Simulation summary

Calculations on a (001) film of CoPd (about 9 Å thick ({311} on the underlying cubic axes)) with LDA yield a magnetic moment of 1.11 μB per atom.